First-principles data

crystal  symmetry  method  N(E$_{F}$) divided by the mean N(E) on the fuller side  average density of states on the fuller side [per eV per atom]
orthorhombic Lu$_{3}$Pd$_{3}$Tl$_{2}$Ga  Amm2  r2SCAN  1.31  0.48
cubic LiY$_{2}$Pt  Fm$\bar{3}$m  r2SCAN  0.90  0.88
W3Re  Pm-3n  r2SCAN  1.07  0.76